Calculations on ordered ScGa0.5Al0.5O3 (No. 146) with HSE06 hybrid DFT (remark: doubtful: it includes the strain energy of another functional's geometry) yield an enthalpy of mixing ΔH_mix from the R3 end members Sc3AlO6 and Ga3AlO6 of 6.359 meV/atom.